We ran HSE06 on interstitial H near the interface of nitrided SiO2 on 4H-SiC(11-20) (2.1 Å into the amorphous SiO2 from interface 1, bonded to 1 N at charge +1, bonded to 1 Si at charge -1) (remark: one site in one model; its rebonding leaves an atom further out short of a bond; this method missed its lab check) and found that its isotropic part of the C$\bar{1}$3 hyperfine tensor on the atom with the most spin, charge state 0 is 97.6 MHz.

We ran HSE06 on C on O's site with added H near the interface of amorphous HfO2 on amorphous InGa3Zn2O8 (6.8 Å into the amorphous InGa3Zn2O8 from interface 2) (remark: one site in one model; this method missed its lab check) and found that its isotropic part of the C$\bar{1}$3 hyperfine tensor on the atom with the most spin, charge state +2 is 24.3 MHz.